Nb [Im$\bar{3}$m] / AM05 / theoretical band gap: 0.00 eV; vs measured: band gap = 0 eV (a metal, no gap)
ordered Sr$_{0.5}$Ba$_{0.5}$H$_2$(101) [P4/mmm], t$_{film}$ = 3.5 Å / HSEsol / electron affinity: 1.64 eV
HfTi$_5$N$_6$(100) [C2/m], t$_{film}$ = 13.5 Å / PBE / work function: 2.85 eV
otavite (CdCO$_3$) [R$\bar{3}$c], Ga replacing Cd (GaCd), 25% Ga doping / PBE (remark: doubtful) / net spin moment of the cell: 0.441 μB / largest spin moment on one atom: 0.202 μB
1T-VTe$_2$ [P$\bar{3}$m1], 2D slab, 5 layers thick / PBE+D3(BJ) / mean distance to the nearest neighbour: 2.673 Å / height between the outermost atoms: 29.09 Å / mean spacing of the layers: 6.406 Å
Cu$_3$Ni, (111)-cut slab, ca. 8 Å thick, outermost copper exchanged for platinum / PBEsol / work function: 5.66 eV
C15 CsBi$_2$, Pb replacing Bi (PbBi), 1/16 substitution / TPSS (remark: doubtful) / density of states within about 0.4 eV of the Fermi level: 0.367 states/eV per atom
Ge$_3$C(11$\bar{2}$0) [R3m], t$_{film}$ = 7.3 Å / PBE / electron affinity: 4.22 eV
ordered In$_{0.5}$Al$_{0.5}$N [P3m1] / GLLB-SC / theoretical smallest direct gap: 2.057 eV; vs measured: In0.5Al0.5N (alloy, wurtzite, P63mc): optical gap = 2.56 eV (film, sputtered on sapphire, degenerate n-type 10^20-10^21 cm-3, Burstein-Moss shifted)
ordered Na$_{0.5}$Li$_{2.5}$P(11$\bar{2}$0) [P3m1], t$_{film}$ = 6.5 Å / PBEsol / surface energy: 0.69 J/m²
ordered Ge$_{0.5}$Si$_{0.5}$O$_2$ [P$\bar{4}$2$_1$m] / HSE06@PBE / theoretical smallest direct gap: 4.615 eV
BiSb$_3$Te$_6$ [Pm], 2D slab, 2 layers thick / LDA / ionization energy: 5.00 eV
ordered In$_{0.5}$Ga$_{0.5}$Te [P$\bar{6}$m2] / PBE+D3(BJ) / theoretical widest gap near the Fermi level: 0.216 eV / theoretical gap between filled and empty levels: 0.216 eV
ZrO$_2$, (001)-cut slab, ca. 8 Å thick / PBE / electron affinity: 3.14 eV
MgHfN$_2$(110) [I$\bar{4}$2d], t$_{film}$ = 8.6 Å / LAK / ionization energy: 4.16 eV
MgAgAs-type LuAuSn(110), t$_{film}$ = 11.8 Å / r2SCAN / work function: 4.15 eV
HfPtGe$_2$(100) [Pmn2$_1$], t$_{film}$ = 5.7 Å / PBEsol (remark: doubtful) / density of states within about 0.2 eV of the Fermi level: 0.308 states/eV per atom
FeCo$_2$(11$\bar{2}$0) [P$\bar{6}$m2], t$_{film}$ = 6.1 Å / PBEsol / work function: 4.44 eV
SrCa$_2$F$_6$, (110)-cut slab, thickness ≈ 10 Å, indexed as {111} in the underlying cubic cell, Br substituted for the outermost F / PBE0@PBE / ionization energy: 8.83 eV
Ga$_2$AlP$_2$Sb [P3m1] / PET-OMat-S (machine-learned potential) / volume: 23.6 Å³ per atom
ZnSnN$_2$(100) [Pca2$_1$], t$_{film}$ = 8.9 Å / PBE+D3(BJ) (remark: doubtful: it includes the strain energy of another functional's geometry) / surface energy: 1.41 J/m²
fcc Cu / PBE+D3 / density of states within about 0.4 eV of the Fermi level: 0.276 states/eV per atom
GeSe$_2$ [I$\bar{4}$2d] / HSE06 / theoretical widest gap near the Fermi level: 2.519 eV / theoretical gap between filled and empty levels: 2.519 eV; vs measured: GeSe2 (amorphous): optical gap = 2.2 eV (optical absorption)
GeSi$_2$N$_4$(010) [P2$_1$/m], t$_{film}$ = 7.4 Å / PET-OMat-S (machine-learned potential) / surface energy: 2.41 J/m²